Computed values

AsP3S6(010) in P-1, #2 by r2SCAN+rVV10 → electron affinity at the semilocal level 3.90 eV, ionization energy (IE) calculated with a semilocal XC functional 5.96 eV
scandium hafnium tin nitride Sc2Hf8Sn2N9 in P4/mmm, #123 by r²SCAN → net magnetization 0.0 μB/atom
MgSc7In23TcS48 in R3, #146 by r2SCANh (remark: the magnetic order is undecided) → net magnetization 0.0 μB/atom
Na4Sn3GeP4 in P3m1, #156 by r2SCAN+rVV10 → mass per unit volume 3.69 g/cm³, energy relative to competing phases 14 meV/atom, cohesive energy per atom 3.14 eV atom⁻¹